Simulation summary

formula  symmetry  system  theory  calculated band gap [eV]
ZrSnO4  Pmmn  periodic 2/2 multilayer  HSE06  3.61
Rh10SnPb  Cmmm  periodic 1/1 multilayer  BEEF-vdW  0.00